According to r²SCAN+rVV10 with HSE06 band edges, F-43m InSb(110) on P-4m2 Si3Ge(112) [diamond structure (110)] has a valence band step from Si3Ge to InSb of 0.11 eV and a conduction band step from Si3Ge to InSb of -0.62 eV.
According to r²SCAN+rVV10, a film of Bi2S3(100) on PbTi3O7(100) has a W_sep of 0.83 J m⁻², a minimum interfacial distance of 2.22 angstrom and an interface dipole potential step ΔV of 1.12 eV.
At the r²SCAN+rVV10 with HSE06 band edges level, Ir(111) bonded to monoclinic tungsten trioxide-type WO3(001) shows a ΦBn of 0.34 eV.
According to r²SCAN+rVV10, P42/n Hf3Ge(100) on Pm-3m LaPb3(100) has a W_sep of 2.34 J m⁻², a minimum interfacial distance of 2.84 angstrom and a work function of Hf3Ge minus that of LaPb3 of -0.46 eV.
According to HSE06, Ga in place of Si at the interface of TiSi(001) on Si(111) (1.95×10¹⁴ per cm²) (remark: an idealized interface; the same calculation in r2SCAN failed its lab check) has an electron barrier height of 0.80 eV and a p-type SBH of 0.35 eV.
According to r2SCAN, a TaSn2 contact on O-terminated diamond(001) has an interface energy per unit area of -2.13 J m⁻².
According to r²SCAN+rVV10, a film of LiGa(110) on HfMo2(110) has a W_sep of 3.14 J m⁻², a minimum interfacial distance of 2.63 angstrom and a work function of LiGa minus that of HfMo2 of 0.00 eV.
According to r²SCAN+rVV10, ZnSnSb2(100) on AlSb(100), lattice match 2 (remark: not checked against measurements) has a valence band step from AlSb to ZnSnSb2 of 0.50 eV and a conduction band step from AlSb to ZnSnSb2 of -0.70 eV.